AgAsO4 (space group C2/c); r²SCAN; formation energy from the elements: -0.76 eV per atom
YCoZn11 (space group C2/m); r²SCAN; formation energy from the elements: -0.20 eV per atom
C-type chromium(III) metaphosphate; r²SCAN+U; formation energy from the elements: -2.43 eV per atom
Lu2Zr2O7 (space group C2/m); r²SCAN; formation energy from the elements: -3.68 eV per atom
Y3BiP2 (space group P-3m1); r²SCAN+rVV10; formation energy from the elements: -1.60 eV per atom
CuSc2B4O10 (space group P21/c); r²SCAN+U; formation energy from the elements: -2.87 eV per atom
CsInO2 (space group Pna21); r²SCAN; formation energy from the elements: -1.67 eV per atom
K2CrMoN4 (space group P1); r²SCAN; formation energy from the elements: -0.58 eV per atom
BaNiN (space group Pnma); r²SCAN; formation energy from the elements: -0.59 eV per atom
CsAuF4 (cesium tetrafluoroaurate(III)) (space group Immm); r²SCAN; formation energy from the elements: -1.97 eV per atom
Cs3Y(PO4)2 (space group P21); r²SCAN; formation energy from the elements: -2.79 eV per atom
Nd2Ni2Cd (space group P4/mbm); r²SCAN; formation energy from the elements: -0.33 eV per atom
YIrPO (space group P4/nmm); r²SCAN; formation energy from the elements: -2.16 eV per atom
C7H12AgN5S3 (space group P-1); r²SCAN+rVV10; formation energy from the elements: -0.10 eV per atom
Ba4RhNBr2 (space group P2/m); r²SCAN+rVV10; formation energy from the elements: -1.29 eV per atom
Ti3Ir2Zn (space group P-3m1); r²SCAN; formation energy from the elements: -0.70 eV per atom
La3Cu4Al2 (space group C2/m); r²SCAN; formation energy from the elements: -0.32 eV per atom
NbCoRhCu (space group F-43m); r²SCAN; formation energy from the elements: -0.17 eV per atom
RbSrRuO3 (space group C2/m); r²SCAN; formation energy from the elements: -1.88 eV per atom
SrRhSi2 (space group P21/m); r²SCAN; formation energy from the elements: -0.76 eV per atom
In2Bi (space group Fmmm); r²SCAN+rVV10; formation energy from the elements: 0.05 eV per atom
Na2AgPdBr6 (space group P1); r²SCAN+rVV10; formation energy from the elements: -0.92 eV per atom
LiEuAs2O7 (space group P1); r²SCAN; formation energy from the elements: -1.97 eV per atom
Na2ZnGe2Se6 (space group I4/mcm); r²SCAN+rVV10; formation energy from the elements: -0.72 eV per atom